| formula | space group | case | method | remark | result |
|---|---|---|---|---|---|
| α-cristobalite SiO2(101) surface with 4.9 single silanol groups per nm² | - | Sb atom (in C6H18ClInSbSi2; bonded to 2 Si and In) of the adsorbed product of the step O-InCl2* + Sb(SiMe3)3 → O-InCl(Sb(SiMe3)2)* + SiMe3Cl (earlier: InCl3 monomer binds at O-H and loses Cl as HCl), θ = 0.61 nm⁻² | HSE06 ΔSCF on r2SCAN+rVV10 geometries | its lab check passed, but had no case like this; its calibration, in a metal, may not carry over; the product may have lower forms; less sure, as electrons probably drifted into a level that the hole pulls down | Sb 3d5/2 binding energy (referenced to the vacuum level of the adsorbate-free surface, calibrated to one measured line) 533.62 eV |
| Ce-alloyed polar Pca2₁ ZrO2 with Ce on 6.25% of cation sites | - | biaxially strained (+3%) (001) film, single Zr30Ce2O64 SQS, coherent polarization reversal by exchange of the polar and nonpolar spacer layers | DFT-PBEsol | not checked against measurements | transition-state energy for polarization switching, relative to the initial polar state 5.5 meV per formula unit; energy of the switched state relative to the initial state, with the dopant sites unchanged 0.0 meV per formula unit; Ps along c (ΔP/2) 38.8 μC/cm² |
| C1 N4 Si2 | Aea2 | Y at the C position (Y_C), μ_Y − μ_Y(elemental) = -5.13 eV, μ_C − μ_C(elemental) = 0 eV | r2SCAN with HSE06 band edges | the host itself is unstable; the chemical potentials are unsure; not converged with the cell's size; an unsure finite-size correction; not checked against measurements | formation energy E_f of the defect with charge +3 for a Fermi level at the top of the valence band 1.12 eV |
| aqueous-phase reaction between S(O)2(OH)(OOH) and GeH3(GeH3) forming H2SO4 and GeH3(OGeH3) | - | undissociated species, c = 1 mol/L, pure H2O as implicit solvent only | r2SCAN-D4/SMD//B3LYP-D4 | checked against only a few measurements | G(products) − G(reactants) at 25 °C -353.8 kJ mol⁻¹ |
| reaction Ni(Me-amd)2* → Ni(CH3NC(CH3)NCH2)(Me-amd)* + H* on Al/Ni-terminated NiAl(110) precovered with 12.2 Al per nm² | - | 1.64 nm² cell, Me-amd: N,N'-dimethylacetamidinate | harmonic transition-state theory on RPBE//rev-vdW-DF2 | the surface itself rearranges; may be too fast, as any rise to the separated fragments isn't counted | reactive sticking coefficient at 300 °C (log10) 0.0 |
| Al1 Rh1 | Pm-3m | under [110] uniaxial tensile stress | DFT-r2SCAN | - | ε_trans along [001] at ε_axial = +1% -0.3 %; ε_trans along [001] at ε_axial = +2.5% -0.6 %; ε_trans along [001] at ε_axial = +5% -1.1 %; ε_trans along [001] at ε_axial = +7.5% -1.5 % |
| ordered Hf0.5Zr0.5O2 | Pc | defect pair of Al at the Hf position and Ti at the Hf position (Al_Hf–Ti_Hf), polar orthorhombic phase, Hf and Zr in alternate (001) planes, charge 0, spin 1/2, about C1 symmetry, nucleus: Hf with 7 O at 2.05 to 2.30 Å, 3.61 Å from the atom with the most spin | DD-PBE0 on HSE06 geometries | a lower, rearranged state exists; the isotropic part lacks core polarization | isotropic hyperfine coupling constant of ¹⁷⁷Hf -7.35 MHz; dipolar ¹⁷⁷Hf hyperfine coupling constant T (A∥ = a_iso + 2T) 0.41 MHz |
| GaN (0001) bearing three F atoms for each four Ga atoms of the top layer | - | recoil ejection of F from the surface, 1.05 nm² slab at 0 K, outermost F launched along the outward normal, 1 bond to substrate Ga | r2SCAN molecular dynamics | not checked against measurements | estimated outward kinetic energy of the ejected F atom after a recoil of 5.735 eV 0.00 eV; estimated outward kinetic energy of the ejected F atom after a recoil of 6.05 eV 0.31 eV; estimated outward kinetic energy of the ejected F atom after a recoil of 8.076 eV 2.32 eV |
| m-HfO2 | - | N at the O position (N_O), O3c site, q = +4, 1 unpaired e⁻, off-site N (interstitial-like, next to a vacancy), no phonon–free-carrier scattering, nd = 1×10^20 cm⁻³ | PBEsol (partly with r2SCAN force constants) + T-matrix and Boltzmann transport | the same calculation in r2SCAN missed its lab check on dopants that give free carriers; leaves out scattering by the defect's spin or reorientation; the host's anharmonic force constants fit less well than usual | average inverse relaxation time for phonon-defect scattering at 1.5 THz (mass term only) 0.00016 ns⁻¹; average inverse relaxation time for phonon-defect scattering at 2 THz (mass term only) 0.00048 ns⁻¹; average inverse relaxation time for phonon-defect scattering at 3 THz (mass term only) 0.0029 ns⁻¹; average inverse relaxation time for phonon-defect scattering at 4 THz (mass term only) 0.019 ns⁻¹; average inverse relaxation time for phonon-defect scattering at 6 THz (mass term only) 0.31 ns⁻¹; average inverse relaxation time for phonon-defect scattering at 8 THz (mass term only) 5.7 ns⁻¹ |
| Ta | Im-3m | diffusion of Ta-site Ge via Ta vacancies, path: the lowest for long-range travel | DFT-r2SCAN | the same calculation in PBEsol missed its lab check | activation volume for migration (positive when the barrier increases with pressure) 0.4 Å^3; dE_m/dε for in-plane biaxial strain, (110) plane (ε > 0 in tension, min. over orientations) -44 meV/%; strain derivative of the migration barrier for biaxial strain in the (110) plane (tensile positive), maximum over orientations 46 meV/%; minimum strain derivative of the migration barrier over orientations, uniaxial stress along [100] (tensile strain positive) -5 meV/%; maximum strain derivative of the migration barrier over orientations, uniaxial stress along [100] (tensile strain positive) 6 meV/% |
| thermal ALD of W on W(110) using WO2Cl2 and HCOOH | - | doses: 10 Pa for 2 s then 100 Pa for 10 s, with 5 s purges | a mean-field microkinetic model on r2SCAN+rVV10//rev-vdW-DF2 (worse than guessing on published processes) | this model missed its lab check; saturation is unsure, as dense layers rebuild the surface; no growth of W, with solid W17O47 favoured; that may be false, as this functional puts deposition too far uphill | net growth per cycle (GPC) of W at 300 °C 0.00 atoms/nm²; net growth per cycle (GPC) of W at 400 °C 0.00 atoms/nm² |
| hexagonal La2O3 | P-3m1 | defect pair of N at the O position and N at the O position (N_O–N_O), charge +2, spin 1, on the O site with 6 La at a mean 2.73 Å and the O site with 4 La at a mean 2.39 Å, about Cs symmetry, nucleus: O with 4 La at 2.36 to 2.42 Å, 3.15 Å from the atom with the most spin, mean of 2 alike | DFT-HSE06 | the sign means little, as η is near 1 | ¹⁷O quadrupolar coupling constant CQ 0.49 MHz; quadrupolar asymmetry parameter ηQ 0.99 |
| gaseous Ru(allyl)Cl(CO)3 | - | name: (allyl)tricarbonylchlororuthenium | binary-encounter-Bethe (BEB) theory on G0W0 levels//ωB97X-D3(BJ) | not checked against measurements | maximum total electron-impact ionization cross section 26.2 Å²; incident electron energy at maximum ionization cross section 79 eV |
| N3 Nb4 | I4/mmm | interstitial Re (Re_i) | DFT-r2SCAN | not checked against measurements | Re defect formation energy (reference: elemental bulk Re) 7.31 eV |
| β-Si3N4(0001) with 6.0 OH and 6.0 NH per nm², after adsorbing 5.3 HCl per nm² | - | 1.50 nm² cell | r2SCAN+rVV10 | a rebuilt layer, which a real surface needn't reach; the starting surface has a lower form | mean Bader charge before modification of surface Si bonded to 1 Cl of the added atoms 3.22 e; ⟨q_Bader⟩ after modification, surface Si coordinated by 1 added Cl 3.18 e; initial mean bond distance to back-bonded N neighbours, intact bonds, for surface Si that takes up 1 added Cl 1.735 Å; mean Si–N back-bond length after modification, intact back bonds of surface Si bonded to 1 added Cl 1.721 Å |
| a-In–Ga–Zn–O with cation ratio In:Ga:Zn = 4:1:1 | - | O atom (bonded to 2 In and 1 Ga; 2.87 Å from the defect) at an O vacancy holding two H (charge 0; as two H on metals; the missing O was bonded to 4 In; nearest metals In at 2.1 Å, In at 2.2 Å, In at 2.3 Å, In at 2.4 Å and Ga at 3.2 Å) | DFT-r2SCAN | not checked against measurements; a learned potential made the glass; with the core hole its sign may differ | initial-state O 1s core-level binding energy shift relative to the O average in the defect-free film 0.25 eV; ΔEB(O 1s, initial state) with respect to the same site in the defect-free cell 0.02 eV |
| Ga2O3 (amorphous) | - | O atom (bonded to 3 Ga; 2.57 Å from the defect) at an O vacancy (charge +2; the missing O was bonded to 3 Ga; nearest metals Ga at 2.3 Å, Ga at 2.3 Å, Ga at 2.5 Å, Ga at 3.1 Å and Ga at 3.1 Å) | DFT-r2SCAN | such values missed their lab check; a learned potential made the glass | ¹⁷O QCC (C_Q) 6.23 MHz; ηQ 0.17 |
| NH2NH adsorbed on Ru(0001) precovered with 2.9 tmm per nm² | - | 1.02 nm² cell, tmm: trimethylenemethane | r2SCAN+rVV10//rev-vdW-DF2 | the same calculation in rev-vdW-DF2 missed its lab check on clean surfaces | formation energy (reference species: NH3(g), H2(g)) 1.03 eV; change in adsorbate binding energy from the clean surface (positive = weakened, negative = strengthened) 0.98 eV |
| Os1 Si1 | Pm-3m | suspended (100)-oriented film, 0.44 nm in thickness,, 3-atomic-layer slab, Si termination on both surfaces, 300 K, current ∥ [011] | DFT-r2SCAN | not checked against measurements | ballistic conductance per unit width at E − EF = -0.2 eV 4.62 G₀/nm; ballistic conductance per unit width at E − EF = -0.1 eV 4.36 G₀/nm; ballistic conductance per unit width at E − EF = +0.1 eV 5.05 G₀/nm; ballistic conductance per unit width at E − EF = +0.2 eV 4.97 G₀/nm |
| cubic Y2O3 | - | Co at the Y position (Co_Y), Y site, CN = 6 (O), d_avg = 2.28 Å, M = 5 μB (q = +3), 6 μB (q = +2) | DFT-HSE06 | the same atoms are lower as another defect; may be a broken-symmetry spin state; the spin is unsure; from an extrapolated curve; such values missed their lab check | ΔE_rel at q = +3, initial geometry q = +2 1.15 eV; Huang–Rhys factor on the q = +3 potential energy surface, starting from the q = +2 structure 32 |
| V_O carrying 2 extra H atoms near the HfO2/Si(001) heterointerface | - | 1.1 Å into amorphous HfO2 from interface 1, the upper Si(001) face against HfO2 | DFT-r2SCAN | one site in one model; one charge is only metastable; the same calculation in HSE06 missed its lab check | thermodynamic charge-state transition energy (+2/+1) from the top of the silicon valence band 1.38 eV; thermodynamic charge-state transition energy (+1/0) from the top of the silicon valence band -0.07 eV |
| reaction Si(OCH3)4(g) + SiH3N(CH3)2(g) → Si(N(CH3)2)(OCH3)3(g) + SiH3OCH3(g) (ligand exchange) | - | - | transition-state theory with Eckart tunneling on r2SCAN-D4//ωB97X-D3(BJ) | not checked against measurements | log₁₀[k∞(100 °C)/(cm³ molec⁻¹ s⁻¹)] -24.1; log₁₀[k∞(200 °C)/(cm³ molec⁻¹ s⁻¹)] -22.7; log₁₀[k∞(300 °C)/(cm³ molec⁻¹ s⁻¹)] -21.6; log₁₀[k∞(400 °C)/(cm³ molec⁻¹ s⁻¹)] -20.9 |
| hydroxylated α-Al2O3(0001) surface with 15.3 bridging OH groups per nm² | - | C atom (in C6H14O3V; bonded to 3 H and C; one of 4 alike) of the adsorbed product of the step O-H* + VO(OiPr)3 → O-VO(OiPr)2* + iPrOH, θ = 0.73 nm⁻² | HSE06 ΔSCF on r2SCAN+rVV10 geometries | not checked against measurements; the product may have lower forms | core-level C 1s binding-energy shift (relative to C bonded to 3 H and C in gaseous VO(OiPr)3) -0.60 eV |
| (100) HfF4 | - | ligand transfer F* + Al(CH3)3 → CH3* + AlF(CH3)2, which hands CH3 to a top Hf atom (originally bonded to 6 F; already with 2 CH3 in place of as many F), in-plane supercell area: 1.52 nm2 | r2SCAN+rVV10 | not checked against measurements | adsorption energy before reaction (negative if bound) -1.41 eV; overall reaction energy for the lowest-energy surface structure found, separated reactants to separated products 0.96 eV |